Simulation summary

Formula & Space group & Case & Functional & Remark & Highest Γ-point phonon frequency [cm^-1] & experimental value \\
\hline
NaSr2LaSe4 & P2/m & -1% biaxial strain in the (001) plane & PBEsol & without LO-TO splitting & 181 & - \\
Ba4LiZn & No. 123 & - & r2SCAN & without LO-TO splitting & 229 & - \\
Ca8SnGeP2 & No. 139 & - & PBEsol & without LO-TO splitting & 222 & - \\
SrLaAg2Ga2 & P-3m1 & +2.4% uniaxial strain along [11-20], other dimensions held & PET-OMAD-S (machine-learned potential) & without LO-TO splitting & 158 & - \\
TiNbAl2 & No. 225 & - & PET-OMAD-S (machine-learned potential) & without LO-TO splitting & 331 & - \\
LaIrAl6 & No. 123 & - & PBEsol & without LO-TO splitting & 429 & - \\
Sn3As2SeS5 & P1 & -1% biaxial strain in the (010) plane & PET-OMAD-S (machine-learned potential) & without LO-TO splitting & 339 & - \\
open-framework Si (Si24) & Cmcm & +1.6% uniaxial strain along [010], other dimensions held & r2SCAN & without LO-TO splitting & 519 & unstrained Si (Fd-3m): highest zone-centre phonon = 520 cm⁻¹ (Raman scattering) \\
Pt3SeS3Te2 & No. 156 & +2.4% (0001) biaxial strain, out-of-plane dimension fixed & rVV10 & without LO-TO splitting & 268 & - \\
ScFeO3 & No. 38 & with the lattice vectors of TiFeO3 & PBEsol & without LO-TO splitting & 694 & - \\
BaBiSbO6 & No. 149 & - & MACE-MPA-0 (machine-learned potential) & without LO-TO splitting & 590 & - \\
CaAl2S4 (calcium thioaluminate) & No. 97 & - & PBEsol & without LO-TO splitting & 507 & - \\